Compound & Space group & Method & Remark & Energy of mixing from Ga3BNP3 and Al3BNP3 in the Amm2 structure [meV/atom] \\
\hline
AlGa2BNP3 & Pm & DFT-PBE & doubtful: it includes the strain energy of another functional's geometry & 9.890 \\